When Bi₃Se₂S₂ [C2/m] is calculated with r2SCAN+rVV10, the atomic volume is 29.3 Å3/atom.
We ran r²SCAN on Ba₃Al₂Ge₂ [Immm] and found that its atomic volume is 32.1 Å3/atom.
We ran r2SCAN+rVV10 on RbTlSe₂ [I4/mcm] and found that its atomic volume is 30.5 Å3/atom.
When SrRh3BAs [Cmcm] is calculated with r²SCAN, the atomic volume is 17.1 Å3/atom.
When Sr₂Ni₃RhSn₄ [P-4m2] is calculated with r²SCAN, the atomic volume is 21.1 Å3/atom.
When Ba5La3Se8 [R-3m] is calculated with r2SCAN+rVV10, the atomic volume is 32.4 Å3/atom.
We ran r²SCAN on Ca2MnGaSe5 [Cmc21] and found that its atomic volume is 24.0 Å3/atom.
When NbOF3 [P-421m] is calculated with r2SCAN+rVV10, the atomic volume is 13.2 Å3/atom.
We ran r2SCAN+rVV10 on C12H12CoO6 [P21/c] and found that its atomic volume is 9.3 Å3/atom.
When Y₂Pd₅Si₂ [P4/mmm] is calculated with r²SCAN, the atomic volume is 17.1 Å3/atom.
When LaY₃Co₈ [R3m] is calculated with r²SCAN, the atomic volume is 15.8 Å3/atom.
When MgMnGa₂ [P4/mmm] is calculated with r²SCAN, the atomic volume is 16.2 Å3/atom.
When Y2ScGaO [P4/mmm] is calculated with r²SCAN, the atomic volume is 19.3 Å3/atom.
When Y₆InTe₅ [C2/m] is calculated with r2SCAN+rVV10, the atomic volume is 29.2 Å3/atom.
When RbKFe₂Cl₆ [C2/c] is calculated with r2SCAN+U+rVV10, the atomic volume is 29.5 Å3/atom.
When RbSrScF₆ [Imma] is calculated with r²SCAN, the atomic volume is 17.6 Å3/atom.